First-principles data

Calculations on InSbBr₆ (space group #5) with r2SCAN+rVV10 yield a ratio of bulk to shear moduli (K/G) of 1.85, a longitudinal sound velocity of 2.28 km/s, a transverse sound velocity of 1.28 km/s, an average speed of sound of 1.42 km/s, a characteristic Debye temperature Θ of 133 K and a κL,min of 0.27 W/mK.

Calculations on SrNi₅Ge₂ (space group #71) with r2SCAN meta-GGA (remark: metallic, and in good metals electrons carry most of the heat) yield a ratio of bulk to shear moduli (K/G) of 2.09, a longitudinal sound velocity of 5.10 km/s, a transverse sound velocity of 2.76 km/s, an average speed of sound of 3.08 km/s, a characteristic Debye temperature Θ of 375 K and a κL,min of 0.99 W/mK.

With r2SCAN meta-GGA, we obtain for La₃ScGa₂ (space group #72) (remark: metallic, and in good metals electrons carry most of the heat) a ratio of bulk to shear moduli (K/G) of 2.44, a longitudinal sound velocity of 3.53 km/s, a transverse sound velocity of 1.82 km/s, an average speed of sound of 2.04 km/s, a characteristic Debye temperature Θ of 197 K and a κL,min of 0.42 W/mK.

Calculations on Hf₂Ni₂Cu₂InAl (space group #115) with r2SCAN meta-GGA (remark: metallic, and in good metals electrons carry most of the heat) yield a ratio of bulk to shear moduli (K/G) of 2.46, a longitudinal sound velocity of 4.79 km/s, a transverse sound velocity of 2.46 km/s, an average speed of sound of 2.75 km/s, a characteristic Debye temperature Θ of 334 K and a κL,min of 0.89 W/mK.